{"compound": "BaPbF6", "space_group": "R-3", "method": "rev-vdW-DF2", "calculated lowest direct band-gap energy E_dir [eV]": 3.299}
{"compound": "C4H4Cl2", "space_group": "P-1, No. 2", "system": "under an applied pressure of 1.5 GPa", "method": "HSE06+D3", "calculated lowest direct band-gap energy E_dir [eV]": 3.544, "reciprocal of the direction-averaged inverse hole effective mass [mₑ]": 2.832}